Computed values

NiAs-type CrTe, shear strain of +2.25% between the [11-20] and [0001] directions
functional: DFT (PBEsol)
density of states within about 0.2 eV of the Fermi energy: 0.572 states/eV per atom
average vF: 3.717 10⁵ m/s
spin polarization near the Fermi level: 41.25 %
maximum site-projected spin moment: 3.667 Bohr magnetons
experimental value: unstrained CrTe (NiAs type, P63/mmc): ordered moment = 2.45 μB (for Cr)

PbSi3C2Ge2 in P3m1
functional: GFN1-xTB (tight binding)
density of states within about 0.2 eV of the Fermi energy: 0.207 states/eV per atom

hcp Cu, biaxially strained by +1.2% in the (11-20) plane
functional: WC
density of states within about 0.2 eV of the Fermi energy: 0.328 states/eV per atom
average vF: 9.626 10⁵ m/s
mean in-plane stress σ∥ (positive = tensile): 2.870 GPa

rhombohedral Al2Se2Te in No. 160
functional: PBE+D3(BJ)
density of states within about 0.2 eV of the Fermi energy: 0.211 states/eV per atom

orthorhombic ordered Hf0.25Ti0.75Si in No. 47
functional: DFT (PBEsol)
density of states within about 0.2 eV of the Fermi energy: 0.512 states/eV per atom

trigonal Cu2CdSnO4 in No. 164, at p = 16 GPa
functional: LDA (VWN)
density of states within about 0.2 eV of the Fermi energy: 0.470 states/eV per atom
maximum site-projected spin moment: 0.000 Bohr magnetons

tetragonal NbNiAl2 in No. 119
functional: DFT (PBEsol)
density of states within about 0.2 eV of the Fermi energy: 0.846 states/eV per atom
average vF: 2.901 10⁵ m/s

hexagonal ReO3 in No. 182, biaxially strained by +1.5% in the (0001) plane
functional: DFT (PBE)
density of states within about 0.2 eV of the Fermi energy: 0.222 states/eV per atom
ΔE vs. the undeformed cell: 4.831 meV per atom
mean in-plane stress σ∥ (positive = tensile): 4.572 GPa

CuPt-type CuGaS2
functional: DFT-LDA
density of states within about 0.2 eV of the Fermi energy: 0.138 states/eV per atom

tetragonal LaGdV2O6 in No. 123, at p = 4 GPa
functional: DFT (PBE)
remark: not the ground state; doubtful
density of states within about 0.2 eV of the Fermi energy: 0.873 states/eV per atom
spin polarization near the Fermi level: -40.00 %

tetragonal TiNbN2 in No. 123, biaxially strained by -1.6% in the (001) plane
functional: optB86b-vdW
density of states within about 0.2 eV of the Fermi energy: 0.459 states/eV per atom
average vF: 7.693 10⁵ m/s
ΔE vs. the undeformed cell: 12.32 meV per atom
mean in-plane stress σ∥ (positive = tensile): -12.28 GPa

LiAuB2C2 in P-3m1, on the lattice of LiAgB2C2
functional: DFT (PBE)
density of states within about 0.2 eV of the Fermi energy: 0.216 states/eV per atom

tetragonal MnCoNiAl in No. 99
functional: DFT (PBE)
density of states within about 0.2 eV of the Fermi energy: 0.482 states/eV per atom
spin polarization near the Fermi level: 31.69 %
maximum site-projected spin moment: 3.089 Bohr magnetons

tetragonal LiZn4PBi2 in No. 123, at p = 1.5 GPa
functional: DFT (PBEsol)
remark: doubtful
density of states within about 0.2 eV of the Fermi energy: 0.138 states/eV per atom

NbRu in P4/mmm, at 5 GPa
functional: DFT (PBEsol)
remark: doubtful: the average over energy may be far from the value at the Fermi level itself, and can even change the other way
density of states within about 0.2 eV of the Fermi energy: 1.137 states/eV per atom

Fe5Co4Pd in P4/m
functional: DFT (PBEsol)
density of states within about 0.2 eV of the Fermi energy: 0.950 states/eV per atom
spin polarization near the Fermi level: -70.06 %
maximum site-projected spin moment: 2.740 Bohr magnetons

rhombohedral PbMnAs2 in No. 160, at p = 4 GPa
functional: DFT (PBE)
density of states within about 0.2 eV of the Fermi energy: 0.530 states/eV per atom
average vF: 4.413 10⁵ m/s
spin polarization near the Fermi level: -2.50 %
maximum site-projected spin moment: 3.115 Bohr magnetons

monoclinic ordered PtSi0.25Ge0.75 in No. 6
functional: DFT-LDA
density of states within about 0.2 eV of the Fermi energy: 0.261 states/eV per atom

tetragonal RuFe2Ni in No. 123, +2% uniaxial strain parallel to [001]
functional: DFT (PBEsol)
density of states within about 0.2 eV of the Fermi energy: 1.388 states/eV per atom
average vF: 2.100 10⁵ m/s
spin polarization near the Fermi level: -18.06 %
maximum site-projected spin moment: 2.301 Bohr magnetons
ΔE vs. the undeformed cell: 3.138 meV per atom
uniaxial normal stress (compression negative): 3.314 GPa

rhombohedral TiMo3 in No. 166
functional: PW91
density of states within about 0.2 eV of the Fermi energy: 0.794 states/eV per atom
average vF: 5.384 10⁵ m/s

orthorhombic VPtNi in No. 44, ε = +2% along [100], all other strain components zero
functional: DFT (PBE)
density of states within about 0.2 eV of the Fermi energy: 0.851 states/eV per atom
average vF: 3.358 10⁵ m/s
ΔE vs. the undeformed cell: 6.477 meV per atom
uniaxial normal stress (compression negative): 7.092 GPa

orthorhombic Hf2W in No. 65, +2.4% uniaxial strain parallel to [010]
functional: DFT (PBE)
density of states within about 0.2 eV of the Fermi energy: 1.344 states/eV per atom

monoclinic CrVTe4 in No. 10
functional: rev-vdW-DF2
density of states within about 0.2 eV of the Fermi energy: 0.741 states/eV per atom
spin polarization near the Fermi level: 67.90 %
maximum site-projected spin moment: 2.684 Bohr magnetons

GaAl2 in C2/c
functional: r²SCAN+D3(BJ)
density of states within about 0.2 eV of the Fermi energy: 0.358 states/eV per atom